Crystal; Case; Method; Remark; Result
the reaction O2* → 2 O* on Ru(0001) precovered with 1.9 acac per nm²; 1.59 nm² cell, acac: acetylacetonate; RPBE//rev-vdW-DF2; "any barrier to entering the layer is left out; no saddle, as the path falls straight to the products"; maximum energy along the proposed reaction path, relative to the gas-phase reactant -1.38 eV
antipolar Pbca Hf0.5Zr0.5O2 co-doped with 3.12% Gd on the cation sublattice and 1.56% F on the anion sublattice; stress-free, one quasi-random Zr16Hf15GdO63F cell; PBEsol; "not checked against measurements; 4f levels left out"; computed VBM–CBM gap (counting any defect levels) 3.96 eV